First-principles data

Within transition-state theory on rev-vdW-DF2//r2SCAN+rVV10 (no better than guessing on published processes), the initial uptake of Mo(CO)6 after the inhibitor ethanol (100 Pa; a layer with a one-molecule gap in each cell wherever it stays) on bare Mo(110) versus amorphous SiO2 with 4.1 OH per nm² (precursor at 10 Pa) (remark: this method missed its lab check on sticking probabilities; first steps on ideal surfaces, not a film's selectivity; one patch of a glass that a learned potential made; the slab has a lower form; this approach missed its lab check on selectivity; uptake on Mo(110) is rough) is found to have a log10 of the relative uptake rate on Mo(110) versus SiO₂ at 150 °C of 11.6, a log10 of the relative uptake rate on Mo(110) versus SiO₂ at 250 °C of 10.3 and a log10 of the relative uptake rate on Mo(110) versus SiO₂ at 350 °C of 9.3.